{"formula": "homogeneous gas reaction ZrF4 + SiCl2 → Zr(SiCl2F)F3 (bond insertion)", "xc": "ωB97X-D3(BJ)", "Zr-F distance (broken bond, in the product) [Å]": 3.85, "Zr-F Mayer bond order (broken bond, in the product)": 0.00, "Zr-Si distance (new bond in the product) [Å]": 2.68, "Zr-Si Mayer bond order (new bond in the product)": 0.77, "Si-F distance (new bond in the product) [Å]": 1.59, "Si-F Mayer bond order (new bond in the product)": 1.17}
{"formula": "vapor-phase conversion of ZrF4 and SiH3 into ZrF3 and SiH3F by an abstraction mechanism", "xc": "ωB97X-D3(BJ)", "Zr-F distance (reacting bond in the first reactant) [Å]": 1.90, "Zr-F Mayer bond order (reacting bond in the first reactant)": 0.92, "Hirshfeld charge on the Zr in the first reactant [e]": 1.06}
{"formula": "gaseous ZrF2(NMe2)2", "case": "name: bis(dimethylamido)difluorozirconium", "xc": "ωB97X-D3(BJ)", "Zr-F distance (center to ligand) [Å]": 1.933, "shortest Zr-N distance (center to ligand) [Å]": 2.010, "longest Zr-N distance (center to ligand) [Å]": 2.017, "F-Zr-F angle [degrees]": 112, "smallest F-Zr-N angle [degrees]": 107, "largest F-Zr-N angle [degrees]": 111}
{"formula": "gaseous ZrF3Cl", "xc": "PBE0-D3(BJ)", "Zr-F distance (centre to ligand) [Å]": 1.884, "Zr-Cl distance (centre to ligand) [Å]": 2.342, "intrinsic atomic orbital charge on the central Zr [e]": 1.82, "Bader charge on the central Zr [e]": 2.69}
{"formula": "gaseous ZrF4(SMe2)", "case": "name: (dimethyl sulfide)tetrafluorozirconium", "xc": "ωB97X-D3(BJ)", "Zr-F distance (center to ligand) [Å]": 1.921, "Zr-S distance [Å]": 2.781, "smallest F-Zr-F angle [degrees]": 100, "largest F-Zr-F angle [degrees]": 120, "smallest F-Zr-S angle [degrees]": 79, "largest F-Zr-S angle [degrees]": 178}
{"formula": "post-reactive complex for ZrF4 + AlI3 → ZrF3I + AlFI2 (ligand exchange, gas phase)", "case": "multiplicity = 1", "xc": "ωB97X-D3(BJ)", "Zr-F distance (bond that the reaction breaks) [Å]": 2.15, "Zr-F Mayer bond order (bond that the reaction breaks)": 0.37, "Al-I distance (bond that the reaction breaks) [Å]": 4.58, "Al-I Mayer bond order (bond that the reaction breaks)": 0.00, "Zr-I distance (bond that the reaction forms) [Å]": 2.65, "Zr-I Mayer bond order (bond that the reaction forms)": 1.20}
{"formula": "exchange reaction ZrF4(g) + AlH(CH3)2(g) → ZrHF3(g) + Al(CH3)2F(g)", "xc": "ωB97X-D3(BJ)", "Zr-F distance (reacting bond in the first reactant) [Å]": 1.90, "Zr-F Mayer bond order (reacting bond in the first reactant)": 0.92, "Hirshfeld charge on the Zr in the first reactant [e]": 1.06, "Al-H distance (reacting bond in the second reactant) [Å]": 1.59, "Al-H Mayer bond order (reacting bond in the second reactant)": 0.94, "Hirshfeld charge on the Al in the second reactant [e]": 0.55}
{"formula": "gaseous ZrF4(NCMe)", "case": "name: (acetonitrile)tetrafluorozirconium", "xc": "ωB97X-D3(BJ)", "Zr-F distance (center to ligand) [Å]": 1.919, "Zr-N distance [Å]": 2.442, "smallest F-Zr-F angle [degrees]": 100, "largest F-Zr-F angle [degrees]": 117, "smallest F-Zr-N angle [degrees]": 80, "largest F-Zr-N angle [degrees]": 180}
{"formula": "an intermediate of the gas-phase ligand exchange ZrF4 + Al(CH3)3 → Zr(CH3)F3 + Al(CH3)2F", "case": "singlet, with both the old and the new bonds", "xc": "ωB97X-D3(BJ)", "Zr-F distance (bond that the reaction breaks) [Å]": 2.18, "Zr-F Mayer bond order (bond that the reaction breaks)": 0.34, "Al-C distance (bond that the reaction breaks) [Å]": 2.03, "Al-C Mayer bond order (bond that the reaction breaks)": 0.80, "Zr-C distance (bond that the reaction forms) [Å]": 2.61, "Zr-C Mayer bond order (bond that the reaction forms)": 0.34}
{"formula": "gaseous ZrF2(NH2)", "case": "name: amidodifluorozirconium", "xc": "ωB97X-D3(BJ)", "Zr-F distance (center to ligand) [Å]": 1.922, "Zr-N distance [Å]": 2.026, "F-Zr-F angle [degrees]": 125, "F-Zr-N angle [degrees]": 118}
{"formula": "gaseous ZrFCl3⁻", "case": "doublet, anion of: trichlorofluorozirconium", "xc": "ωB97X-D3(BJ)", "Zr-F distance [Å]": 1.952, "Zr-Cl distance (center to ligand) [Å]": 2.443, "smallest Cl-Zr-Cl angle [degrees]": 99, "largest Cl-Zr-Cl angle [degrees]": 134, "smallest Cl-Zr-F angle [degrees]": 98, "largest Cl-Zr-F angle [degrees]": 135}
{"formula": "intermediate in the gas-phase ligand-exchange reaction ZrF4 + Al(CH3)2Cl → ZrClF3 + Al(CH3)2F", "case": "on the singlet surface, new bonds made with the old ones still present", "xc": "ωB97X-D3(BJ)", "Zr-F distance (bond that the reaction breaks) [Å]": 2.15, "Zr-F Mayer bond order (bond that the reaction breaks)": 0.37, "Al-Cl distance (bond that the reaction breaks) [Å]": 2.34, "Al-Cl Mayer bond order (bond that the reaction breaks)": 0.52, "Zr-Cl distance (bond that the reaction forms) [Å]": 2.53, "Zr-Cl Mayer bond order (bond that the reaction forms)": 0.61}
{"formula": "gaseous ZrF(NMe2)2", "case": "name: bis(dimethylamido)fluorozirconium", "xc": "ωB97X-D3(BJ)", "Zr-F distance [Å]": 1.940, "Zr-N distance (center to ligand) [Å]": 2.026, "F-Zr-N angle [degrees]": 119, "N-Zr-N angle [degrees]": 122}